According to GGA-PBEsol, monoclinic Mn2Ni4Zn3(001) (#12) (d_slab = 22.1 Å) has an average nearest-neighbor distance of 2.460 angstrom, a geometric slab thickness excluding atomic radii of 21.11 angstrom and a separation of the closest pair of atoms of 2.420 angstrom.
At the HLE16 level, orthorhombic HfSi2C3(100) (#44) (d_slab = 6.4 Å) shows an E_vac − E_CBM of 4.02 eV.
At the r²SCAN level, monoclinic Cr2Ag2SbS6 (#12) shows a B_0 of 54 GPa.
According to r²SCAN, HfPtGe (P-62m) has an a-axis lattice constant of 6.720 angstrom, a length of lattice vector c of 3.878 angstrom, a crystallographic density D_x of 14.66 g cm⁻³, an average nearest-neighbor distance of 2.608 angstrom and an average distance between Pt and its 12 nearest neighbours of 2.891 angstrom.
According to r²SCAN, tetragonal Hf2Pt2AlSb(110) (#122) (d_slab = 6.6 Å) has a workfunction of 4.18 eV.
At the r²SCAN level, La4Ru4AlGa (C2) shows a B_0 of 84 GPa.
According to r²SCAN, titanium-site zirconium (Zr_Ti) in monoclinic TiPt7 (#12) (substituted fraction x = 1/4) has a density of electronic states g(E) within roughly 0.4 eV on either side of the Fermi level of 0.787 states/eV per atom.
At the r²SCAN level, padmaite (PdBiSe) shows a volume of 22.9 Å³ per atom.
According to r²SCAN+rVV10, rhombohedral MgLa2MnO6(11-20) (#148) (d_slab = 5.5 Å) has an E_vac − E_CBM of 4.21 eV.
According to r²SCAN+rVV10, Nb2Ir2GaSb (I-42d) (remark: doubtful) has an electron effective mass m* of 0.27 m₀.
According to GGA-PBEsol, H substituting for Ga in InGaZnO4 (R3m) (1 in 4) has an energy of substitution of 5.52 eV.
At the r²SCAN level, SrIrZnO5 (C2/c) shows an a-axis lattice constant of 6.664 angstrom, a b-axis length of 9.378 angstrom and a length of lattice vector c of 7.287 angstrom.
According to BLYP, Ag substituting for Pd in TaPdCu4 (F-43m) (1 in 4) has a density of electronic states g(E) within roughly 0.4 eV on either side of the Fermi level of 0.455 states/eV per atom.
According to HSE, hexagonal Cd3SSe2(10-10) (#186) (d_slab = 11.0 Å) has a surface formation energy of 0.30 J/m^2.
According to r²SCAN+SOC, trigonal Pt2Au (#164) has a density of electronic states g(E) within roughly 0.2 eV on either side of the Fermi level of 1.021 states/eV per atom and a ⟨v_F⟩ of 4.144 10⁵ m/s.
According to r²SCAN, a neutral H vacancy in a sheet of LuHCl (24-atom cell) has an out-of-plane distance between the outermost atoms of 5.992 angstrom, an average outward movement of the atoms coordinating the defect site of -0.042 angstrom and a largest host-atom relaxation distance of 0.050 angstrom.